Simulation summary

DFT (r2SCAN) predicts that DyCoB4 in Pbam has an enthalpy of formation of -0.61 eV per atom. the Boltzmann equation for a metal (on r2SCAN's electron-phonon coupling, with PBEsol's spin-orbit correction) gives 211 MAX phase Ta2AlC a conduction-electron mean free path at 300 K calculated with r2SCAN plus any correction for spin-orbit interaction of 9.3 nm, a phonon-limited electrical resistivity at 300 K (r2SCAN, including any spin-orbit correction) of 15.99 micro-ohm cm, an electrical resistivity of a square nanowire 8 nm wide at 300 K (r2SCAN, with any SOC correction) of 19.3 micro-ohm cm, a Drude scattering time τ at 300 K of 13.0 fs, a r2SCAN electrical resistivity anisotropy ratio (max/min, including any SOC correction) of 6.85 and a lowest principal value of ρe-ph at 300 K from r2SCAN with any correction for spin-orbit interaction of 11.44 micro-ohm cm. Boltzmann equation in r2SCAN gives Y3CrO6 in R-3 (temperature: 300, grain: 20) a mean phonon Γ/ω at 300 K (r2SCAN BTE) of 1.16 % and a proportion of κL due to wave-like phonon tunnelling at 300 K (Boltzmann equation, r2SCAN) of 3.14 %. strained cells' stresses (r2SCAN+rVV10) gives CuBe2GaTe4 in I-4 (temperature: 300, bands: hse06, carriers: holes, doping: 19) a P-wave modulus M as provided to AMSET of 106 GPa. linear response in r2SCAN gives BiSc3Se2 in C2/c a total EPC strength of 0.55. DFT (r2SCAN) predicts that a (10-13)-oriented surface of ordered Na0.5Li1.5SrCd6 in P-6m2 has an E_surf of 0.66 J/m². DFT (r2SCAN) predicts that a (10-2)-oriented surface of Ba2CuO2I in P21/m (remark: may be polar) has an E_surf of 0.44 J/m². r2SCAN+rVV10 predicts that Er7Ni2Te2 in Imm2 has a shear modulus G of 35 GPa and an elastic modulus of 90 GPa.